DFT results

CoF6Fe (P4/mmm)
functional: r²SCAN+U
largest local moment: 4.06 μ_B
μ0M: 0.00 T
energy of the lowest non-ferromagnetic order relative to the ferromagnetic state: -209 meV per magnetic atom

F6MnTc (Fm-3m)
functional: r²SCAN+U
remark: the magnetic order is undecided
largest local moment: 4.24 μ_B
μ0M: 0.00 T
energy of the lowest non-ferromagnetic order relative to the ferromagnetic state: -3 meV per magnetic atom

Mn4Ni2RuPd (I4/mmm)
functional: DFT (r2SCAN)
largest local moment: 3.71 μ_B
μ0M: 0.00 T
magnitude of the spin polarization at the Fermi level: 0.0 %
energy of the lowest non-ferromagnetic order relative to the ferromagnetic state: -12 meV per magnetic atom

Cs4Mn3F12 (I4/mmm)
functional: r²SCAN+U
largest local moment: 4.06 μ_B
μ0M: 0.00 T
energy of the lowest non-ferromagnetic order relative to the ferromagnetic state: -5.2 meV per magnetic atom

LaO4RuSr (I4mm)
functional: DFT (r2SCAN)
remark: the magnetic order is undecided
largest local moment: 0.59 μ_B
μ0M: 0.12 T
magnitude of the spin polarization at the Fermi level: 98 %
energy of the lowest non-ferromagnetic order relative to the ferromagnetic state: 1 meV per magnetic atom

CrThTe3 (Pnma)
functional: DFT (r2SCAN)
largest local moment: 3.65 μ_B
μ0M: 0.32 T
energy of the lowest non-ferromagnetic order relative to the ferromagnetic state: 14 meV per magnetic atom

CuMnO6W (P-421m)
functional: DFT (r2SCAN)
largest local moment: 2.39 μ_B
μ0M: 0.00 T

Cl7CsMnW (P42/mmc)
functional: r²SCAN+rVV10
largest local moment: 4.35 μ_B
μ0M: 0.00 T
energy of the lowest non-ferromagnetic order relative to the ferromagnetic state: -8.4 meV per magnetic atom

Be2Re3Si4 (Immm)
functional: DFT (r2SCAN)
remark: the magnetic order is undecided
largest local moment: 0.08 μ_B
μ0M: 0.03 T
magnitude of the spin polarization at the Fermi level: 6 %
energy of the lowest non-ferromagnetic order relative to the ferromagnetic state: 1 meV per magnetic atom

Cs2F6FeSn (Immm)
functional: r²SCAN+U
largest local moment: 3.49 μ_B
μ0M: 0.00 T
energy of the lowest non-ferromagnetic order relative to the ferromagnetic state: -2 meV per magnetic atom

F6FeRh (Fm-3m)
functional: DFT (r2SCAN)
largest local moment: 3.93 μ_B
μ0M: 0.00 T
energy of the lowest non-ferromagnetic order relative to the ferromagnetic state: -19 meV per magnetic atom

Cl6CoCs2V (P-3m1)
functional: r²SCAN+U+rVV10
largest local moment: 2.60 μ_B
μ0M: 0.00 T
energy of the lowest non-ferromagnetic order relative to the ferromagnetic state: -56 meV per magnetic atom